GaN, substitutional K impurity at the Ga site (K(Ga)), charge -1, spin 1/2, about Cs symmetry, nucleus: Ga with 4 N at 1.93 to 1.95 Å, 4.59 Å from the atom with the most spin, mean of 2 alike by r2SCAN on HSE06 geometries (remark: rough, as it's sensitive to the k-mesh; the isotropic part lacks core polarization; in a test radical the isotropic part was over 25% off the all-electron value) → ⁶⁹Ga isotropic hyperfine coupling 1.98 MHz, ⁶⁹Ga anisotropic hyperfine parameter b (A∥ = a + 2b) 3.09 MHz